Formula & Symmetry & Case & Theory & Mean outward shift of the defect site's first shell of neighbours [Å] & Largest shift of a host atom [Å] \\
\hline
In2Ga2SSe3 & P3m1 & neutral Ga-on-In antisite (next to 1 Ga and 3 S), 32-atom cell & PBE+D3(BJ) & -0.138 & 0.146 \\
tetragonal MgZn$_{2}$O$_{3}$ & I-4m2 & neutral Mg monovacancy ($\mathrm{V_{Mg}}$), under -2.4% of biaxial strain in the (001) plane, 30-atom cell & DFT-PBEsol & 0.159 & 0.168 \\